DFT results

| Formula | Space group | Theory | Remark | Magnetic moment per atom [μ_B/atom] | measured |
|---|---|---|---|---|---|
| HoCuAl | P-62m | r2SCAN | 4f moments left out | 0.0 | saturation moment per atom 2.86 μB (Fe2P type, printed per rare-earth atom) |
| AlAsO4 | P3121 | r2SCAN0 | - | 0.0 | - |
| LaNi5P3 | Cmcm | r2SCAN | - | 0.0 | - |
| Ga3O3N | Imm2 | r2SCAN+rVV10 | - | 0.0 | - |